[Boltzmann equation in r2SCAN+U+rVV10] MgCo2O4 (space group Fd-3m), temperature: 300: average lattice thermal conductivity at 300 K (dispersion-corrected r2SCAN+U) = 70.0 W m⁻¹ K⁻¹, lattice thermal conductivity along the least conductive direction at 300 K (BTE, r2SCAN+U) = 70.02 W m⁻¹ K⁻¹, r2SCAN+U Boltzmann-transport phonon thermal conductivity anisotropy factor (highest/lowest direction) at T = 300 K = 1.00, mean phonon Γ/ω at 300 K (r2SCAN+U BTE) = 0.40 %, relative contribution of phonon coherences to the lattice thermal conductivity at 300 K (BTE, r2SCAN+U) = 2.00 %
[Boltzmann equation in r2SCAN+U+rVV10] rhombohedral CoAl(BO3)2 (space group R-3), temperature: 300: average lattice thermal conductivity at 300 K (dispersion-corrected r2SCAN+U) = 51.2 W m⁻¹ K⁻¹, lattice thermal conductivity along the least conductive direction at 300 K (BTE, r2SCAN+U) = 43.88 W m⁻¹ K⁻¹, r2SCAN+U Boltzmann-transport phonon thermal conductivity anisotropy factor (highest/lowest direction) at T = 300 K = 1.25, mean phonon Γ/ω at 300 K (r2SCAN+U BTE) = 0.40 %, relative contribution of phonon coherences to the lattice thermal conductivity at 300 K (BTE, r2SCAN+U) = 1.00 %